DFT results

Q: What does r2SCAN+rVV10 give for AgGa2AsSe2 [I-4m2]?
A: The net magnetic moment μ is 0.0 μB/atom.

Q: What does r2SCAN0 give for Mg3Te4Zn [P-43m, #215]?
A: The net magnetic moment μ is 0.0 μB/atom.

Q: What does DFT-r2SCAN give for AgSe2Sm [P-42_1m, #113] (remark: 4f moments left out)?
A: The net magnetic moment μ is 0.0 μB/atom.

Task: estimate the DFT-r2SCAN result for FOTi6 [P-31c, #163].
Answer: net magnetic moment μ 0.0 μB/atom

Q: What does DFT-r2SCAN give for zircon-type terbium arsenate (remark: 4f moments left out)?
A: The net magnetic moment μ is 0.0 μB/atom.

Task: estimate the DFT-r2SCAN result for Ru3Si2Zn [P-3m1, #164].
Answer: net magnetic moment μ 0.0 μB/atom

Task: estimate the r2SCAN+rVV10 result for double perovskite La2NaO6Ta.
Answer: net magnetic moment μ 0.0 μB/atom

Task: estimate the DFT-HSE06 result for brownmillerite-type In2O5Sr2.
Answer: net magnetic moment μ 0.0 μB/atom

Task: estimate the r2SCAN+rVV10 result for cubic germanium telluride [Fm-3m, #225].
Answer: net magnetic moment μ 0.0 μB/atom

Q: What does DFT-r2SCAN give for SeSn8Te7 [R3m, #160]?
A: The net magnetic moment μ is 0.0 μB/atom.

Task: estimate the DFT-HSE06 result for Cu3Ga3Se8Si [P-4, #81].
Answer: net magnetic moment μ 0.0 μB/atom

Q: What does r2SCAN+rVV10 give for Mo2C (dimolybdenum carbide) [P-31m, #162]?
A: The net magnetic moment μ is 0.0 μB/atom.